Simulation summary

compound  symmetry  system  method  surface energy [J/m²]
karrooite (magnesium dititanate)  Cmcm, orthorhombic  (001) slab, 15.2 Å thin film  PET-OMAD-S (machine-learned potential)  1.28